We ran r2SCAN on Pd4PtCu7 (P-3m1) and found that its incompressibility is 179 GPa.
When AgBC4N4 (P-43m) is calculated with r2SCAN, the incompressibility is 36 GPa.
We ran r²SCAN+rVV10 on Ba2In5As5 (Pnma) and found that its incompressibility is 47 GPa.
We ran r2SCAN on rosenhahnite (Ca₃Si₃O₈(OH)₂) and found that its incompressibility is 82 GPa.
When LaCoIn₂Bi (P4/mmm) is calculated with r²SCAN+rVV10, the incompressibility is 70 GPa.
We ran r2SCAN on EuOs₂P₂ (I4/mmm) and found that its incompressibility is 94 GPa.
We ran r2SCAN on TiVAs₂ (P3̄m1) and found that its incompressibility is 107 GPa.
When BaPdZn (P6̄m2) is calculated with r2SCAN, the incompressibility is 48 GPa.
When YRu2Ga2C (P4/mmm) is calculated with r2SCAN, the incompressibility is 174 GPa.
When NdMoBO6 (P21/c) is calculated with r2SCAN, the incompressibility is 85 GPa.
We ran r2SCAN on ScMoB₂ (Amm2) and found that its incompressibility is 205 GPa.
When Mg₂Cu₉In (R3̄m) is calculated with r2SCAN, the incompressibility is 114 GPa.
We ran r2SCAN on Li3Zn2Sn4 (P63/mmc) and found that its incompressibility is 46 GPa.
When Ag5Bi2O6 (P-31m) is calculated with r2SCAN, the incompressibility is 101 GPa.
We ran r2SCAN on Mn₂Co₂Al₇ (C2/m) and found that its incompressibility is 122 GPa.
When HfV₂Ga₄ (I4/mmm) is calculated with r2SCAN, the incompressibility is 129 GPa.